Calculations on an orthorhombic SrGeOSe2(001) slab (P212121) (top layer Se, then Sr, from the bulk band edges) with HSE06 yield an electron affinity of 2.51 eV. With HSE06, we obtain for a monoclinic Ag2SiS3(010) slab (Cc) (top layer S, then SiS, from the bulk band edges) an electron affinity of 3.72 eV. Calculations on a monoclinic Cu2InGaTe2Se2(20-1) slab (C2) (top layer CuInSe2, then Te, from the bulk band edges) with HSE06 yield an electron affinity of 4.29 eV. Calculations on a monoclinic Ca2AlMoO6(10-1) slab (P21/c) (top layer 2 O, then O, from the bulk band edges) with r²SCAN+U yield an electron affinity of 3.87 eV. Calculations on the (010) surface of CaP4O11 (P21/c) (ending in O over O, O, O, P and P, from the bulk band edges) with r2SCAN yield an electron affinity of 2.84 eV. Calculations on a hexagonal Er3CuSiS7(11-20) slab (P63) (top layer Er, then ErS, from the bulk band edges) with HSE06 (remark: 4f levels left out) yield an electron affinity of 2.23 eV. Calculations on a monoclinic La2AgP2O(40-3) slab (C2/m) (top layer P, then O, from the bulk band edges) with HSE06 yield an electron affinity of 3.31 eV. Calculations on a monoclinic Lu5Ru2O12(11-2) slab (C2/m) (top layer O, then RuO4, from the bulk band edges) with r2SCAN yield an electron affinity of 4.87 eV. Calculations on a cubic SnS2(111) slab (Fd-3m) (top layer half a layer of Sn, then 4 S, from the bulk band edges) with r2SCAN yield an electron affinity of 4.87 eV. In the lab, SnS2 (P-3m1) shows an electron affinity of 4.16 eV (single crystal, 300 K, slight surface contamination, possible band bending, XPS and IPES). Calculations on an orthorhombic Mg2(BO3)F(110) slab (Pnma) (top layer half a layer of O2F2, then Mg, from the bulk band edges) with r2SCAN yield an electron affinity of 0.77 eV. Calculations on a monoclinic CaAl2O4(101) slab (P21/m) (top layer AlO, then AlO3, from the bulk band edges) with r2SCAN yield an electron affinity of 0.27 eV. Calculations on the (001) surface of KNd2CuS4 (Cmcm) (ending in KCuS over S, from the bulk band edges) with HSE06 (remark: 4f levels left out) yield an electron affinity of 3.51 eV.